Q: What does ωB97M-V/C-PCM//B3LYP-D4 give for the cleavage of the Al–N bond by aqueous OH⁻ in the Al(OH)F(H₂O)-NHAl(OH)₂(H₂O) cluster model of AlN (3 further explicit waters, etchant at 1 mol/L, hydrolysis) (remark: this method missed its lab check; the metal has fewer neighbors than in many solids, so may react far more easily than its film; the metal may hold too few waters; ωB97M-V's barriers on metals are below measured ones; forms with a further bridge, which can be much lower, were left out)?
A: The activation free energy at 25 °C (largest rise from the reactants or any earlier minimum) is 35.0 kJ/mol and the log10 of the pseudo-first-order Eyring rate constant per bond in s⁻¹ at 25 °C and 1 mol/L etchant is 6.7.

Q: What does r2SCAN+rVV10 give for the ligand transfer F* + AlCl(CH3)2 → Cl* + AlF(CH3)2, which hands Cl to a top Al atom (originally bonded to 5 F; already with 2 Cl in place of as many F) on α-AlF3(01-12) at its fivefold site (1.92 nm² cell) (remark: other bonds change too)?
A: The ZPE(TS) − ZPE(adsorbed state) is -0.01 eV and the zero-point vibrational energy correction to the TS energy, with separated reactants as the zero of energy is 0.05 eV.

Task: estimate the LAK on r2SCAN geometries result for an O atom (bonded to 3 Ga; 3.73 Å from the defect) at interstitial H (charge -1; as a hydroxyl; nearest metals Zn at 2.2 Å, Ga at 2.6 Å, Ga at 2.7 Å, Ga at 2.8 Å and Ga at 2.9 Å) in non-crystalline Ga-Zn oxide of metal composition Ga:Zn = 5:1 (remark: such values missed their lab check; a learned potential made the glass; metals trap two of the electrons; includes a lasting rearrangement of the glass).
Answer: ¹⁷O quadrupolar coupling constant C_Q 5.73 MHz

Task: estimate the r2SCAN with HSE06 band edges + a polaron self-interaction correction result for Li on Dy's site in Dy2O3 (space group Ia-3) (on the 8a site with 6 O neighbours at a mean 2.28 Å) (remark: the host's gap may be too narrow; the carriers probably lie mostly on the host's atoms; 4f levels left out).
Answer: (1-/2-) level relative to the valence band maximum 1.56 eV and (1-/2-) level's depth below the conduction band minimum 3.89 eV